First-principles data

## an O vacancy near the interface of amorphous ZrO2 on amorphous Al2O3, 5.4 Å into the amorphous ZrO2 from interface 1, at a site bonded to 3 Zr
r2SCAN results
remark: one site in one model; a metastable level in HSE06; the glass itself may hold the carrier; the same calculation in HSE06 missed its lab check
transition level above valence band of amorphous ZrO2 (+1/0): 3.33 eV

## hydrogen interstitial close to the amorphous ZrO2/amorphous SiO2 interface, depth of 1.3 Å in amorphous SiO2 from interface 1, 1 O neighbor(s) in charge state +1, 1 Si neighbor(s) in charge state -1
r2SCAN results
remark: one site in one model; its depth differs with its charge; the same calculation in HSE06 missed its lab check
transition level above valence band of amorphous ZrO2 (+1/-1): 2.96 eV